Calculated properties

r2SCAN gives Au1 Ge1 S3 Y1 (Cmcm) an E_hull of 128 meV per atom, a cohesive energy (E_coh) of 4.41 eV atom⁻¹, a volumetric mass density of 5.51 g/cm^3 and a DFT+SOC formation energy of -1.023 eV atom⁻¹.

r2SCAN gives ordered Na1.5Li0.5Se (P-4m2) a band gap E_g neglecting spin-orbit coupling (r2SCAN) of 2.88 eV.

r²SCAN+rVV10 predicts that MnTiSe3 (P21/m) has an effective mass of holes in a direction inclined at 14° to [101] of 0.94 m_e, a hole eff. mass (b direction) of 1.8 m_e and an effective mass of holes in a direction inclined at 8° to [10−1] of 2.6 m_e.

r2SCAN predicts that O12 Pa3 Sr5 (P-62m) has an average QTAIM atomic volume of Sr of 16.9 Å³, an average QTAIM atomic volume of Pa of 16.6 Å³ and an average QTAIM atomic volume of O of 15.6 Å³.

r2SCAN predicts that Sc4AlC2Sb (P-6m2) has an E_F-referenced center of mass of the occupied Sb 5s partial DOS of -9.69 eV, an antimony 5p occupation number per atom of 3.6 and an E_F-referenced center of mass of the occupied Sb 5p partial DOS of -3.24 eV.

r2SCAN gives Ag4 Mg1 (C2/m) a worst-axis ρ_0λ of 10.6 ×10⁻¹⁶ Ω m².

In the lab, Au1 La4 (amorphous, metallic glass) shows a Debye temperature of 96 K. r2SCAN gives Au1 La4 (I4/m) (remark: metallic, and in good metals electrons carry most of the heat) a K/μ of 1.94, a longitudinal acoustic velocity of 2.55 km/s, a transverse speed of sound of 1.41 km/s, a mean sound speed of 1.57 km/s, a θ_Debye of 145 K and a minimum lattice thermal conductivity κ_min of 0.29 W/m·K.

r²SCAN+rVV10 shifted to the HSE06 gap gives CuCr(NH3)4O4 (C2/c) a static refractive index n(0) of 1.82, an optical dielectric constant of 3.30, an index of refraction at 589 nm of 1.87, an optical anisotropy Δn in the long-wavelength limit of 0.047, a birefringence at 589 nm of 0.062 and an Abbe number (ν_d) of 20.

r²SCAN+U predicts that F12 K4 Mg3 Mn1 (Im-3m) has an E_hull of 3 meV per atom and a volumetric mass density of 3.24 g/cm^3.

r²SCAN+rVV10 predicts that Au1 Ge3 Te4 Y8 (R-3m) has a mean atoms-in-molecules (AIM) charge on Y of 1.73 e, a mean atoms-in-molecules (AIM) charge on Au of -1.82 e, a mean atoms-in-molecules (AIM) charge on Ge of -2.11 e and a mean atoms-in-molecules (AIM) charge on Te of -1.42 e.

r2SCAN gives P1 Ta1 Zr1 (Pnma) a formation energy from the elements of -1.13 eV atom⁻¹.

r2SCAN predicts that Cu1 Pd1 Sn2 Sr1 (I-4m2) has a mean atoms-in-molecules (AIM) charge on Sr of 1.42 e, a mean atoms-in-molecules (AIM) charge on Pd of -0.81 e, a mean atoms-in-molecules (AIM) charge on Cu of -0.27 e and a mean atoms-in-molecules (AIM) charge on Sn of -0.17 e.

r²SCAN+rVV10 gives ordered Hg0.5Cd0.5Se (R3m) a C_abs/V of a small sphere in water (400–700 nm) of 7.7 μm²/μm³ and a C_abs/V of a small sphere in water (700–1350 nm) of 2.7 μm²/μm³.

r2SCAN gives PdPtAuAl (P4mm) a lightness in the CIE L*a*b* color space of 82, a redness (a*) of 2, a CIELAB b* (+ yellow, − blue) of 11 and a CIE 1976 a,b chroma of 11.

r²SCAN+U+rVV10 predicts that Br8 Hg1 Tl1 V2 (P1) has an atomic volume of 32.8 Å^3/atom.

HSE06 gives Br6 Ce1 V1 (C2/m) a theoretical energy band gap of 1.61 eV.